monoclinic LuYO$_2$(O$_2$) [#8], (010) surface by the study of adsorption in HSE06+D4 (starting from r²SCAN's structures) -> adsorption energy of F by HSE06+D4 -0.19 eV
corundum-type gallium oxide, (0001) surface, slab: large by the study of adsorption in HSE06+D4 (starting from r²SCAN's structures) -> adsorption energy of F by HSE06+D4 1.63 eV
monoclinic Ca$_2$Zr$_3$O$_8$ (calcium zirconium oxide) [#12], (100) surface, slab: large by the study of adsorption in HSE06+D4 (starting from r²SCAN's structures) -> adsorption energy of F by HSE06+D4 1.93 eV
monocalcium aluminate-II, (100) surface by the study of adsorption in HSE06+D4 (starting from r²SCAN's structures) -> adsorption energy of F by HSE06+D4 -0.562 eV
orthorhombic MgZr$_2$O$_5$ (magnesium zirconium oxide) [#63], (110) surface by the study of adsorption in HSE06+D4 (starting from r²SCAN's structures) -> adsorption energy of F by HSE06+D4 1.202 eV
AcAlO3 [Pm-3m], (211) surface by the study of adsorption in HSE06+D4 (starting from r²SCAN's structures) -> adsorption energy of F by HSE06+D4 0.213 eV
orthorhombic calcium hafnate, (001) surface by the study of adsorption in HSE06+D4 (starting from r²SCAN's structures) -> adsorption energy of F by HSE06+D4 0.39 eV
monoclinic ordered Sr$_{0.2}$Ca$_{0.8}$O [#12], (31$\bar{2}$) surface by the study of adsorption in HSE06+D4 (starting from r²SCAN's structures) -> adsorption energy of F by HSE06+D4 0.911 eV